{"formula": "YbPdSn2", "sg": "Cmcm", "xc": "r²SCAN", "resistivity times mean free path along worst axis [×10⁻¹⁶ Ω m²]": 18.0}
{"formula": "K2LaPaSe4", "sg": "P2/m", "xc": "r2SCAN+rVV10", "resistivity times mean free path along worst axis [×10⁻¹⁶ Ω m²]": 170, "spin polarisation of current [%]": 79}
{"formula": "YMg2Ni9", "sg": "R-3m", "xc": "r²SCAN", "resistivity times mean free path along worst axis [×10⁻¹⁶ Ω m²]": 16.2, "spin polarisation of current [%]": 21}
{"formula": "Sr3Pt2Cu4", "sg": "C2/m", "xc": "r²SCAN", "resistivity times mean free path along worst axis [×10⁻¹⁶ Ω m²]": 35.4}
{"formula": "ordered Ba0.5Ca0.5Pd2Sn", "sg": "P-6m2", "xc": "r²SCAN", "resistivity times mean free path along worst axis [×10⁻¹⁶ Ω m²]": 68.8}
{"formula": "YMgCu2", "sg": "Amm2", "xc": "r²SCAN", "resistivity times mean free path along worst axis [×10⁻¹⁶ Ω m²]": 17.3}
{"formula": "TaWMo", "sg": "I4mm", "xc": "r²SCAN", "resistivity times mean free path along worst axis [×10⁻¹⁶ Ω m²]": 12.6}
{"formula": "WCoB", "sg": "P21/m", "xc": "r²SCAN", "resistivity times mean free path along worst axis [×10⁻¹⁶ Ω m²]": 40.4}
{"formula": "TiNb3Ru4", "sg": "P4/mmm", "xc": "r²SCAN", "resistivity times mean free path along worst axis [×10⁻¹⁶ Ω m²]": 22.2}
{"formula": "Sr4AgIn3", "sg": "P4/mmm", "xc": "r²SCAN", "resistivity times mean free path along worst axis [×10⁻¹⁶ Ω m²]": 22.5}
{"formula": "Ca2Pd4InAs3", "sg": "P-4m2", "xc": "r²SCAN", "resistivity times mean free path along worst axis [×10⁻¹⁶ Ω m²]": 20.5}
{"formula": "ScZrCSe", "sg": "P-6m2", "xc": "r²SCAN", "resistivity times mean free path along worst axis [×10⁻¹⁶ Ω m²]": 84.6}